| formula | case | method | remark | ionisation energy of occupied level 7, counted from the highest, degenerate levels grouped [eV] | ionisation energy of occupied level 8, counted from the highest, degenerate levels grouped [eV] | ionisation energy of occupied level 9, counted from the highest, degenerate levels grouped [eV] | ionisation energy of occupied level 10, counted from the highest, degenerate levels grouped [eV] | ionisation energy of occupied level 11, counted from the highest, degenerate levels grouped [eV] | ionisation energy of occupied level 12, counted from the highest, degenerate levels grouped [eV] |
|---|---|---|---|---|---|---|---|---|---|
| gaseous Mn(allyl) | name: (allyl)manganese | G0W0@ωB97X-D3(BJ)//ωB97X-D3(BJ) | not checked against measurements | 12.4 | 12.5 | 12.7 | 13.0 | 13.4 | 13.5 |